Calculations on the (02-21) surface of Y2HgSe4 (space group P-3m1) with r²SCAN+rVV10 yield a surface formation energy of 0.29 J m-2.
With DFT (PBE), we obtain for the hexagonal CsPt$_{5}$(10$\bar{1}$0) surface (space group #191) a surface formation energy of 0.64 J m-2.
With r²SCAN+rVV10, we obtain for the rhombohedral Ca$_{2}$TeI$_{2}$(0001) surface (space group #166) a surface formation energy of 0.09 J m-2.
Calculations on the tetragonal RbPd$_{2}$As$_{2}$(001) surface (space group #139) (alternate slab termination) with r2SCAN meta-GGA yield a surface formation energy of 0.49 J m-2.
Calculations on the (110) surface of AlAsO4 (space group I41md) with r²SCAN+rVV10 yield a surface formation energy of 1.35 J m-2.
Calculations on the tetragonal Hf$_{2}$P$_{3}$S(001) surface (space group #129) with r²SCAN+rVV10 yield a surface formation energy of 0.49 J m-2.
Calculations on the tetragonal Ba$_{3}$BiBO$_{3}$(110) surface (space group #113) with r²SCAN+rVV10 (remark: may be polar) yield a surface formation energy of 1.05 J m-2.
Calculations on the hexagonal BaPdAs(10$\bar{1}$2) surface (space group #194) with r²SCAN+rVV10 yield a surface formation energy of 0.85 J m-2.